DFT results

r2SCAN predicts that triclinic Hg4Pb2Se3S3 (space group P1) has a unit-cell parameter a of 6.824 Å, a unit-cell parameter b of 6.995 Å, a c-axis lattice parameter of 8.116 Å, a D_calc of 7.278 g/cm³, an average nearest-neighbor distance ⟨d_NN⟩ of 2.610 Å and a d_min(S–first shell) of 2.545 Å. r2SCAN gives cubic YLa3O (space group Pm-3m) a unit-cell parameter a of 5.193 Å, a D_calc of 6.185 g/cm³, an average nearest-neighbor distance ⟨d_NN⟩ of 2.812 Å, a d_min(O–first shell) of 2.597 Å and a maximum distance from O to its first-shell neighbors of 2.597 Å. HSE06 predicts that SnTaNbO6 (space group Cm) (-0.5% biaxial strain in the (001) plane) has a unit-cell parameter a of 9.899 Å, a unit-cell parameter b of 3.820 Å, a c-axis lattice parameter of 7.761 Å, a D_calc of 5.993 g/cm³, an average nearest-neighbor distance ⟨d_NN⟩ of 1.893 Å and a d_min(Sn–first shell) of 2.155 Å. r2SCAN gives K2Li4LaAcAs4 (space group C2/m) (+1% biaxial strain in the (001) plane) a unit-cell parameter a of 19.27 Å, a unit-cell parameter b of 4.536 Å, a c-axis lattice parameter of 7.769 Å, a D_calc of 4.142 g/cm³, an average nearest-neighbor distance ⟨d_NN⟩ of 2.831 Å and a d_min(La–first shell) of 3.181 Å.